InGaZnO$_{4}$ (IGZO) (space group P2/m, No. 10), interstitial nitrogen, Ga and Zn ordered in rows, charge +2, spin 1/2, about Cs symmetry, nucleus: Ga with 5 O at 1.83 to 2.09 Å, 2.47 Å from the atom with the most spin; HSE06 (remark: the sign means little, as η is near 1); quadrupole coupling eQVzz/h of ⁶⁹Ga: -36.2 MHz; field-gradient asymmetry η: 0.94
an O vacancy with added H near the interface of amorphous Al2O3 on amorphous InGaZnO4, 0.2 Å into the amorphous InGaZnO4 from interface 1; r2SCAN (remark: one site in one model; the passivant doesn't stay bonded at the defect; its depth differs with its charge; this method missed its lab check); O-H bond length (charge state +3): 0.969 Å; harmonic O-H stretch wavenumber (charge state +3): 3671 cm-1; anharmonic O-H stretch wavenumber (charge state +3): 3472 cm-1; harmonic O-D stretch wavenumber (charge state +3): 2673 cm-1; anharmonic O-D stretch wavenumber (charge state +3): 2567 cm-1
the gas-phase dissociative electron attachment e⁻ + MeNH2 → CH2NH2 + H⁻, parent molecule: methylamine; CCSD(T)//ωB97X-D3(BJ) (remark: not checked against measurements); thermochemical threshold energy at 0 K: 3.22 eV
amorphous carbon-doped silicon oxide (SiCOH) with a methyl/Si molar ratio of two thirds (represented by Si$_{27}$C$_{18}$O$_{45}$H$_{54}$), reaction Si-O + H2 → Si-H + H-O of one molecule with one Si-O bond, lowest among the bonds of this kind examined; rev-vdW-DF2 on r2SCAN+rVV10 geometries (remark: the same calculation in r2SCAN+rVV10 missed its lab check on reaction energies; the glass is a bond-switching model); reaction energy (from the free gas and the empty glass, negative if favourable): 0.80 eV